Simulation summary

compound & space group & method & ΔH$_{mix}$ relative to In$_2$GaP$_3$ (Imm2) and In$_2$GaAs$_3$ (Imm2) [meV/atom] \\
\hline
Ga$_2$In$_4$As$_3$P$_3$ & P1, No. 1 & DFT-LDA & 8.899 \\